Calculated properties

[RPBE + harmonic transition-state theory on rescaled r²SCAN geometries and vibrations] excess carbon atom in a-Ru80P20, average over simulation cells, without tunneling correction (remark: not checked against measurements; for H in metallic glasses such barriers are mostly above the measured ones; a learned potential made the glass; may be off by several orders of magnitude): log10 diff. coeff. (m²/s) at 25 °C = -28.1, log10 diff. coeff. (m²/s) at 100 °C = -23.8, log10 diff. coeff. (m²/s) at 400 °C = -16.1
[HSE06] amorphous oxide with a metal composition of In:Ga:Zn = 5:1:6, O vacancy with one H 4.0 Å away (charge 0; as H on metal; the missing O was bonded to 4 Zn; the metals nearest to the vacant site are Zn at 1.7 Å, Zn at 1.9 Å, Zn at 2.0 Å, In at 2.5 Å and Zn at 3.2 Å) (remark: not checked against measurements; a learned potential made the glass; a separate and much higher structure than the next lower charge's; it may ionize in a larger cell): energy with respect to the mean of the two adjacent charge states (positive means this state is never stable) = 2.24 eV
[CCSD(T)//ωB97X-D3(BJ)] gas-phase abstraction reaction of SiHCl3 with GeH3 to give SiHCl2 and GeH3Cl (remark: the same calculation in ωB97M-V missed its lab check on activation energies; its basis overbinds saddles with such heavy atoms, so the barrier is probably too low): ΔH‡(298 K) relative to separated reactants on the doublet surface = 97.5 kJ mol⁻¹
[rev-vdW-DF2] reaction Sc(CH3NCH2)(N(CH3)2)* → Sc(N(CH3)2)* + CH3NCH2* on Sc/Si-terminated ScSi(010) (axes c < a < b): transition-state Sc–N bond length for the bond being broken = 3.92 Å, magnitude of the TS imaginary frequency with the slab atoms held fixed = 149 cm^-1, q_Bader(ads) at the TS = -0.97 e, E_ZPE(TS) − E_ZPE(IS) = -0.02 eV
[r²SCAN+rVV10] a shorted capacitor of tetragonal (P4mm) PbZr0.5Ti0.5O3 (001) between Ir-ended IrAl(001) electrodes, 16 cation planes thick, ending in (Zr,Ti)O2 below and PbO above, ordered alloy, CsCl-type IrAl strained to fit the film, abrupt single-domain model, polarized toward the top interface (remark: not checked against measurements; the electrode is strained by up to 5.7%): out-of-plane polarization at the film center normalized to the bulk value = 100 %
[r²SCAN+rVV10] amorphous SiOCN network in which 11% of the atoms are hydrogen (simulation cell Si40O40N18C10H14), reaction Si-O + HCl → Si-Cl + H-O of one molecule with one Si-O bond, in the final state after cleaving one typical 1.62 Å bond of a 120° Si–O–Si bridge, attacked Si center with 3 O and 1 N ligands, leaving O linked to 2 Si (remark: the glass is a bond-switching model; the attacked bond doesn't fully break): Si···O separation of the attacked centre and the leaving atom = 1.80 Å, interatomic distance from the attacked Si center to the Cl of the reacting molecule = 2.21 Å, distance between the attacking molecule's chlorine and the transferring hydrogen = 3.62 Å, interatomic distance between the departing O and the migrating H = 0.99 Å
[PBEsol ΔSCF on r²SCAN+rVV10 geometries] hydroxylated wurtzite ZnO(0001), with 5.6 bridging OH per nm², surface O atom (bonded to H and Zn, and to Ga of the adsorbate; 0.4 Å above the adsorbate-free surface's top heavy atom) beside the adsorbed product of the step O-H* + O-GaMe2* → (O)2GaMe* + CH4 (earlier: GaMe3 binds at O-H and loses Me as CH4), coverage 0.92 per nm² (remark: its lab check passed, but had no case like this; the slab has an unscreened polarization field; the slab's own field lowers the top's lines by roughly 0.2 eV against the substrate's; the product may have lower forms): O 1s binding energy (referenced to the vacuum level of the adsorbate-free surface, calibrated to one measured line) = 534.75 eV, O 1s chemical shift referenced to the substrate's own O 1s line = 1.23 eV
[r²SCAN+rVV10] fluorinated α-Al2O3 (0001) surface with an F coverage of 10.2 nm⁻², reaction Al(CH3COO)3* → Al vacancy + Al(CH3COO)3(g) at a top Al atom (originally bonded to 3 F and 3 O), reconstructed surface, 1.37 nm² cell (remark: not checked against measurements; the surface has many rebuilt forms, and lower ones may exist): etch product desorption energy = 6.12 eV
[ωB97M-V/C-PCM//B3LYP-D4] SiH2(SiH2)5 + HF2⁻ reaction in water (Si-Si cleavage at SiH2-SiH2, ring cluster model of a-Si), extra explicit waters: 3, etchant: 1 M, mechanism: associative (remark: this method missed its lab check): Gibbs free energy of activation ΔG‡ at 25 °C for the greatest climb from the reactants or any previously reached minimum = 107.2 kJ mol⁻¹, log10 of the Eyring rate constant per bond (s⁻¹) at 25 °C and 1 M etchant = -6.0
[HSE06 on r²SCAN geometries] amorphous ternary oxide containing gallium and zinc in a mole ratio of 2 to 1, O atom (bonded to 1 Ga and 2 Zn; to 1 Ga and 3 Zn without the defect; 2.80 Å from the defect) at an O vacancy holding one H (charge -1; as H on metal; the missing O was bonded to 2 Ga and 1 Zn; nearest metals Zn at 1.8 Å, Ga at 1.8 Å, Ga at 2.4 Å, Ga at 3.0 Å and Ga at 3.2 Å) (remark: such values missed their lab check; a learned potential made the glass; it may ionize in a larger cell; metals trap two of the electrons): oxygen-17 quadrupolar coupling C_Q = 4.25 MHz
[r²SCAN+rVV10] single V atom on freestanding 1H-phase MoSe2 monolayer with both Se atoms removed from each of two neighbouring columns (remark: not checked against measurements; leaving the opening costs more): permeation barrier across the sheet, referenced to the landing site = 0.74 eV, activation energy for penetration of the sheet from its lowest-energy site = 0.85 eV
[r2SCAN] H_i in a-In-Si-O (In:Si = 5:1), structure 5, 155 atoms per cell (remark: a learned potential made the glass; not checked against measurements): mean energy over all O sites relative to the most stable form found, charge +1 = 0.91 eV, energy scatter (1σ) over all O sites, charge +1 = 0.42 eV
[r2SCAN] monoclinic ZrO2 (space group P21/c), Tc on Zr's site, net spin 2 μB at charge -3 and 1 μB at charge -4, in a metastable form at charge -3 (remark: one charge is never the lowest (negative U); this method missed its lab check): trap level E_t − E_v (−3/−4) = 3.93 eV, trap depth E_c − E_t (−3/−4) = 0.23 eV
[harmonic transition-state theory on r²SCAN+rVV10//rev-vdW-DF2] reaction Ti(CH3NCH2)(N(CH3)2)3* → Ti(N(CH3)2)3* + CH3NCH2* on Si/Ti-terminated Ti5Si3(0001) (remark: the same calculation in rev-vdW-DF2 missed its lab check on barriers; run without spin, with rev-vdW-DF2's change with spin added; the program warned about an electronic state; no saddle, as the path falls straight to the products): decadic logarithm of the forward rate coefficient in s⁻¹ at 200 °C = 11.8, decadic logarithm of the forward rate coefficient in s⁻¹ at 300 °C = 11.9, decadic logarithm of the forward rate coefficient in s⁻¹ at 400 °C = 12.0, log10 of the reverse reaction rate per site in s⁻¹ at unit coverages and 300 °C = -0.9
[ωB97M-V/C-PCM//B3LYP-D4] Si-H bond of Si(SiH3)F2-H, a model cluster for silicon, oxidized by aqueous H2O2 in the presence of NH3, 1 mol dm⁻³ preassociated etchant, 3 further water molecules treated explicitly, oxidation in more than one elementary step (remark: this method missed its lab check; the change with temperature is unreliable; probably too high, as this functional overestimates saddles with a long O-O bond): common logarithm of the transition-state theory (TST) rate per bond per second with 1 molar pre-associated etchant at 80 °C = 1.9
[LAK on r²SCAN geometries] amorphous Ga-Zn oxide (Ga:Zn = 5:1), O atom (bonded to 3 Ga; 2.61 Å from the defect) (the higher in coupling of 2 such) at an O vacancy holding two H (charge +2; as one H on metal and a hydroxyl; the missing O was bonded to 3 Ga; nearest metals Ga at 1.9 Å, Ga at 2.0 Å, Ga at 2.1 Å, Zn at 3.0 Å and Ga at 3.1 Å) (remark: such values missed their lab check; a learned potential made the glass): oxygen-17 quadrupolar coupling C_Q = 5.64 MHz